Simulation summary

compound & symmetry & case & method & result \\
\hline
(100) cesium uranate surface & I4/mmm & 6.5 Å thick film & DFT-HSE06 & ionization potential (IP) 3.92 eV \\
barium calcium oxide BaCaO2 & Pnma & (010) surface plane, 9.2 Å thick film & HSEsol & calculated band gap 2.09 eV \\